When one K atom on a perfect, vacancy-free 1T-PtS2 ML sheet (freestanding) (at the energy maximum along the penetration reaction coordinate) is calculated with r2SCAN+rVV10 (remark: the spin state depends on the k-mesh), the μ_K (Hirshfeld) is 0.04 Bohr magnetons and the total spin moment M_tot is 3 Bohr magnetons.